Calculated properties

subsurface interstitial B under the Al-terminated NiAl(100) surface, 1.5 B atoms/nm², most stable site up to 2.15 Å deep
functional: rev-vdW-DF2
remark: a host atom moved far off its site; metastable, as a structure with a displaced host atom lies lower
height of B relative to the top atomic plane of the clean surface: -2.06 Å
minimum B–Ni interatomic distance: 1.99 Å
minimum B–Al interatomic distance: 2.13 Å
QTAIM charge of B: -1.72 e